Simulation summary

Ti2VC (P63/mmc), (11-20) surface, 4.4 Å film / r²SCAN / work function: 3.46 eV